Calculated properties

Task: estimate the r2SCAN+rVV10 result for orthorhombic Sb2 Ti1(102) (Pnma, orthorhombic).
Answer: γ$_{surf}$ 0.98 J m⁻²

Q: What does r2SCAN+rVV10 give for orthorhombic Ca1 In2 Se4(010) (Fddd, orthorhombic)?
A: The γ$_{surf}$ is 0.47 J m⁻².

Q: What does a search for surface states (r2SCAN) give for tetragonal Be1 S2 Zn1 (I$\bar{4}$2d, tetragonal) (remark: may differ on a face or cut of like energy)?
A: The calculated energy range of the band gap covered by surface states is 0.06 eV, the calculated energy by which filled surface states extend into the bandgap is 0.00 eV and the calculated intrusion of empty surface bands into the bulk gap is 0.06 eV.

Q: What does r2SCAN+rVV10 give for tetragonal Cs1 Te2 Tl1 (I4/mcm, tetragonal)?
A: The mean atomic volume is 39.4 Å^3/atom.

Q: What does r2SCAN+rVV10 give for hexagonal Ac1 Au2 (P6/mmm, hexagonal)?
A: The bulk modulus B$_{0}$ is 83 GPa.

Task: estimate the DFT-PBEsol result for Ba4IrPb12 (Im-3m).
Answer: bulk modulus B$_{0}$ 45 GPa

Q: What does DFT (r2SCAN) give for hexagonal Fe1 Ge3 Ni5(11$\bar{2}$2) (P6$_{3}$/mcm, hexagonal)?
A: The γ$_{surf}$ is 1.49 J m⁻².

Q: What does DFT (r2SCAN) give for tetragonal Nb1 Tc1 Ti1(105) (I4mm, tetragonal)?
A: The γ$_{surf}$ is 2.60 J m⁻².

Task: estimate the DFT (r2SCAN) result for hexagonal Ag1 F1 (P6$_{3}$/mmc, hexagonal).
Answer: bulk modulus B$_{0}$ 72 GPa
Experimentally, Ag1 F1 (6-coordinated, Fm-3m) has a bulk modulus of 61 GPa.

Task: estimate the the study of a defect (r2SCAN, against HSE06's band edges) result for H in an interstitial position in orthorhombic Ca2 Sn1 Sr1 Te4 (Fmm2, orthorhombic).
Answer: energy of formation of the defect with the Fermi energy at the gap centre, in the growth limit that favours it 1.82 eV

Task: estimate the r2SCAN+U result for monoclinic Al3 Co2 O8 Sc1 (P2$_{1}$, monoclinic).
Answer: mass density 4.39 g/cm3 and signed distance to the hull of all other phases (positive above) 73 meV atom⁻¹

Q: What does DFT (r2SCAN) give for Zr2CuZn2Al (C2/m)?
A: The mean atomic volume is 16.4 Å^3/atom.

Q: What does r2SCAN+rVV10 give for rhombohedral Mg4 Pd5 Sb4 (R3m, rhombohedral)?
A: The calculated band gap is 0.00 eV.

Q: What does r2SCANh give for triclinic Cu2 O7 Ti3 (P$\bar{1}$, triclinic)?
A: The ΔH$_{f}$ is -2.63 eV per atom.

Task: estimate the DFT (r2SCAN) result for rhombohedral O12 Sc6 W1 (R$\bar{3}$, rhombohedral).
Answer: G 83 GPa and elastic modulus 217 GPa

Task: estimate the r2SCAN+U+rVV10 result for orthorhombic Cs1 Mo1 O7 Re1 (Cmc2$_{1}$, orthorhombic).
Answer: calculated band gap 3.07 eV

Task: estimate the HSE06+D3 result for HgGaGeI (Pmma).
Answer: calculated band gap 1.05 eV

Task: estimate the hybrid DFT (HSE06) result for orthorhombic O6 Sc1 Y3 (Ibca, orthorhombic).
Answer: calculated band gap 5.81 eV

Q: What does DFT (r2SCAN) give for cubic Al6 Mg4 S13 (I$\bar{4}$3m, cubic)?
A: The mass density is 1.99 g/cm3 and the cohesion energy is 4.25 eV per atom.

Q: What does r2SCAN+rVV10 give for trigonal Cd1 Pb2 S3 (P$\bar{3}$m1, trigonal)?
A: The shallow-donor binding energy in the hydrogenic effective-mass approximation is 0.7 meV, the hydrogenic donor radius is 126.9 angstrom and the static relative permittivity ε$_{r}$ screening a point charge is 79.0.

Task: estimate the DFT (r2SCAN) result for cubic Ni1 Pd1 V6 (Pm$\bar{3}$, cubic).
Answer: largest atom-resolved magnetic moment 0.69 μ_B, μ$_{0M}$ 0.00 T, unsigned degree of spin polarisation at E$_{F}$ 0.00 % and energy gain of the FM state over the most stable alternative spin configuration -17 meV per magnetic atom

Task: estimate the DFT (r2SCAN) result for a neutral missing N atom in tetragonal Be2 Ca1 N2 (P4/mbm, tetragonal) (nitrogen-rich environment).
Answer: E$_{f}$ 4.28 eV

Task: estimate the DFT (r2SCAN) result for hexagonal B1 Cr2 Si3 Ta3 (P6$_{3}$/mcm, hexagonal).
Answer: ΔH$_{f}$ -0.56 eV per atom

Q: What does r2SCAN+D4 give for the (021) surface of Au5Bi2Sb4 (C2/c)?
A: The γ$_{surf}$ is 0.60 J m⁻².

Q: What does the study of adsorption in HSE06+D4 (starting from r2SCAN's structures) give for β-NaFeO2-type CdGeN$_{2}$(100) (slab: large)?
A: The adsorption energy E$_{ads}$ of CO calculated using HSE06 with the D4 dispersion correction is -1.44 eV.

Q: What does DFT (r2SCAN) give for cubic O64 Sn7 Te1 Zr24 (P$\bar{4}$3m, cubic)?
A: The magnetization M is 0.00 μ_B/atom.

Task: estimate the r2SCAN+U result for monoclinic Co1 O4 V1 (P2/c, monoclinic).
Answer: ΔH$_{f}$ -1.78 eV per atom

Q: What does RPBE give for monoclinic H3 La2 N3 (C2/m, monoclinic) (compare: mixture)?
A: The RPBE equilibrium volume is 15.24 Å^3/atom and the RPBE formation energy is -0.734 eV per atom.

Task: estimate the DFT (r2SCAN) result for monoclinic La2 O5 (C2/c, monoclinic).
Answer: mean atomic volume 14.3 Å^3/atom

Task: estimate the DFT (r2SCAN) result for tetragonal Nb1 S1 (I4$_{1}$md, tetragonal).
Answer: magnetization M 0.00 μ_B/atom

Q: What does DFT (r2SCAN) give for hexagonal B10 Hf7 N2 (P$\bar{6}$m2, hexagonal) (species: O2)?
A: The energy released on O$_{2}$ uptake is 9.63 eV per molecule and the gravimetric O$_{2}$ uptake in the first step is 2.6 %.

Q: What does DFT (r2SCAN) give for rhombohedral Cs1 Nd1 Se1 Te1 (R3m, rhombohedral)?
A: The mean atomic volume is 38.3 Å^3/atom.